Simulation summary

Compound, Space group, Functional, Enthalpy of formation [eV per atom]
Ta3Te5Se, Cm, GGA-PBE, -0.3